r2SCAN-D4//ωB97X-D3(BJ) run on gas-phase AlOBr fragmenting into AlO and atomic bromine (remark: not checked against measurements) finished: bond cleavage energy at 0 K = 3.70 eV
ωB97M-V//ωB97X-D3(BJ) run on the gas-phase dissociation MoOF → MoF + O (remark: not checked against measurements) finished: bond cleavage energy at 0 K = 6.32 eV
r2SCAN-D4//ωB97X-D3(BJ) run on removal of CH2 from gaseous CH2SiH3 to leave SiH3, parent molecule: silylmethyl radical (remark: not checked against measurements) finished: bond cleavage energy at 0 K = 3.96 eV
ωB97M-V//ωB97X-D3(BJ) run on removal of OH from gaseous ZrO(OH) to leave ZrO (remark: not checked against measurements; a ground state's spin is unsure; spin-contaminated) finished: bond cleavage energy at 0 K = 5.10 eV
PBE0-D3(BJ)//ωB97X-D3(BJ) run on the gas-phase dissociation AlH3(CO) → AlH3 + CO (remark: not checked against measurements) finished: bond cleavage energy at 0 K = 0.52 eV
r2SCAN-D4//ωB97X-D3(BJ) run on Ru + C2H4 dissociation channel of the isolated Ru(C2H4) molecule (remark: not checked against measurements; an atom's spin-orbit lowering may be too small) finished: bond cleavage energy at 0 K = 1.72 eV
PBE0-D3(BJ)//ωB97X-D3(BJ) run on gas-phase dissociation AlMe2(SiCl3) → AlMe(SiCl3) + CH3 (remark: not checked against measurements) finished: bond cleavage energy at 0 K = 3.33 eV
ωB97M-V//ωB97X-D3(BJ) run on the gas-phase dissociation ZrF(NH2) → Zr(NH2) + F (remark: not checked against measurements; a ground state's spin is unsure) finished: bond cleavage energy at 0 K = 6.59 eV